{"compound": "low quartz (SiO2)", "system": "+3% axial strain in the [0001] direction", "method": "GLLB-SC", "electron effective mass [m₀]": 0.56, "lab value": "SiO2 (amorphous): electron mass = 0.5 m_e (film, tunnelling effective mass, thermally grown thin oxide, Fowler-Nordheim tunnelling)"}
{"compound": "CdPbSSe", "space_group": "P3m1", "method": "revPBE", "electron effective mass [m₀]": 0.29}
{"compound": "scandium gallium aluminum oxide Sc2GaAlO6", "space_group": "Cm", "system": "at a pressure of 2.5 GPa", "method": "WC", "electron effective mass [m₀]": 0.46}
{"compound": "KCO2", "space_group": "Pbam", "system": "+3% shear strain between [010] and [001]", "method": "revPBE", "electron effective mass [m₀]": 1.69}
{"compound": "ScInAl2O6", "space_group": "R3", "system": "-1% biaxial strain in the (10-10) plane", "method": "DFT (PBEsol)", "electron effective mass [m₀]": 0.41}
{"compound": "Cs2NaYCl6", "space_group": "Fm-3m", "system": "at 1 GPa", "method": "DFT (r2SCAN)", "electron effective mass [m₀]": 1.32}
{"compound": "cadmium zinc selenide Cd2ZnSe3", "space_group": "I-4m2", "method": "DFT (PBE)", "electron effective mass [m₀]": 0.06}
{"compound": "potassium niobium bismuth oxide K2NbBiO6", "space_group": "R3", "method": "DFT (LDA)", "remark": "doubtful", "electron effective mass [m₀]": 0.70}